Computed values

1. (102)-oriented PdZnIn surface in Pnma: r2SCAN specific surface energy 0.97 J m-2
2. YAl7Te16O44 in P1: r2SCANh computed electronic band gap 4.10 eV
3. (001)-oriented Ca3CuSi2 surface in Pnma: r2SCAN+rVV10 E_vac − EF 3.23 eV
4. FeGa2Al6 in P-62m: r2SCAN G-modulus 48 GPa, modulus of elasticity in tension 123 GPa
5. orthorhombic Ca3AsN: r2SCAN G-modulus 50 GPa, modulus of elasticity in tension 119 GPa
6. LiCrSi2O6 in C2/c, neutral Cr vacancy, Cr-rich: r2SCAN+U defect formation energy 9.54 eV
7. Bi16Ti15RuO56 in P-1: r2SCAN volume 12.8 Å3/atom
8. 4H-SiC, Sn_Si center: the study of a defect (r2SCAN, against HSE06's band edges) E_form (mid-gap Fermi level, growth conditions favoring the defect) 2.45 eV, ΔHf of the defect at EF = E_VBM + Eg/2 on its energetically preferred site, in its most favorable growth limit 2.45 eV